Computed values

According to DFT (LDA), orthorhombic SnGeSeTe (Pmm2) (biaxially strained by +0.75% in the (001) plane) has a ΔE vs. the undeformed cell of 1.025 meV atom⁻¹ and an avg. in-plane stress (+ = tension) of 0.806 GPa. According to PBE+D3(BJ), tetragonal Al2SbAs (P-4m2) has a formation energy from the elements of -0.24 eV/atom. At the WC level, manganite (HMnO2) (under 16 GPa pressure) shows a net spin moment of 0.00 μB per atom. According to PET-OMat-S (machine-learned potential), trigonal Sn5Ge7 (P3) has a modulus of rigidity (Hill average) of 29.28 GPa, a Hill Young's modulus EH of 72.78 GPa, a C11 of 86.80 GPa, a C12 of 30.65 GPa, a C13 of 21.24 GPa and a C33 of 104.7 GPa.